formula & space group & case & method & remark & result \\
\hline
gas-phase reaction Ru(thd)2(CO)2 + NH3 → Ru(NH2)(thd)(CO)2 + Hthd & - & thd: 2,2,6,6-tetramethyl-3,5-heptanedionato & PBE0-D3(BJ) & - & magnitude of the transition state's imaginary frequency 162 cm-1; N-H distance in the transition state (breaking bond) 1.747 Å; Ru-O distance in the transition state (breaking bond) 2.230 Å; O-H distance in the transition state (forming bond) 1.032 Å; Ru-N distance in the transition state (forming bond) 2.040 Å \\
bare Ru(0001) surface & - & reaction Hf(MeCp)2Me(OMe) → C14H19HfO* + H* (by C-H scission; Hf(MeCp)2Me(OMe) = methoxo(methyl)bis(methylcyclopentadienyl)hafnium) at a full inhibitor layer of butanethiol (bound by BuSH → C4H9S* + ½ H2; 5.7 per nm²), less one molecule per cell,, surface cell area 1.57 nm², p = 10 Pa & transition-state theory on rev-vdW-DF2//r2SCAN+rVV10 & not checked against measurements; an unconfirmed saddle; with estimated vibrations & Arrhenius activation energy of the reaction from the adsorbed state (250 °C) 1.99 eV; log10 of the rate constant of the reaction from the adsorbed state in s⁻¹ (250 °C) -8.7; log10 of the reverse rate constant in s⁻¹ (250 °C) 8.7; log10 of the reaction probability per collision (250 °C) -22.0 \\
MFM capacitor of tetragonal (P4mm) BaTiO$_{3}$ (001) with its Rh-terminated RhAl(001) top and bottom electrodes shorted & - & 17 cation layers, BaO-terminated, CsCl-type RhAl strained to match the film, abrupt interfaces, single domain & r2SCAN+rVV10 & not checked against measurements & mean out-of-plane polar cation-anion offset in the bulk 0.14 Å \\
gaseous NEt⁻ & - & doublet, anion of: ethylnitrene & ωB97X-D3(BJ) & - & zero-point energy 1.716 eV; lowest harmonic wavenumber 252 cm-1; highest harmonic wavenumber 3096 cm-1 \\
Rh (rhodium) & Fm$\bar{3}$m, no. 225 & substitutional Mo dopant & DFT (r2SCAN) & - & relaxation volume (216-site supercell) 1.6 Å³; distance from the defect atom to the nearest Rh atom 2.67 Å; Bader charge of the Mo defect atom 1.08 e \\
SiF$_{4}$ + CH$_{3}$OH → SiF$_{3}$OCH$_{3}$ + HF (gas-phase protonolysis) & - & - & transition-state theory with Eckart tunneling on CCSD(T)//ωB97X-D3(BJ) & the same calculation in ωB97M-V missed its lab check on rates & log10 of the rate constant in cm³ molecule⁻¹ s⁻¹ (100 °C, high-pressure limit) -26.1; log10 of the rate constant in cm³ molecule⁻¹ s⁻¹ (200 °C, high-pressure limit) -23.5; log10 of the rate constant in cm³ molecule⁻¹ s⁻¹ (300 °C, high-pressure limit) -21.7; log10 of the rate constant in cm³ molecule⁻¹ s⁻¹ (400 °C, high-pressure limit) -20.5 \\
hydroxylated monoclinic HfO2(-111), with 2.3 terminal OH and 2.3 bridging OH per nm² & - & C atom (in C3H7Cl2Si; bonded to 2 H and 2 C) of reacted Si(nPr)Cl3 (split into C3H7Cl2Si (on Hf and O) and Cl (on Hf)), coverage 0.76 per nm² & HSE06 ΔSCF on r2SCAN+rVV10 geometries & its lab check passed, but had no case like this; other products may be lower & core-level C 1s binding energy (from the vacuum level of the adsorbate-free surface, calibrated to one measured line) 289.56 eV \\
isolated neutral C–F diatomic system & - & lowest electronic state found, relative to the separated-atom limit & scalar-relativistic PBE0 & not checked against measurements & interaction energy (0.6 Å apart) 72.88 eV; interaction energy (0.7 Å apart) 33.74 eV; interaction energy (0.8 Å apart) 13.40 eV; interaction energy (0.9 Å apart) 2.843 eV; interaction energy (1 Å apart) -2.415 eV; interaction energy (1.1 Å apart) -4.818 eV \\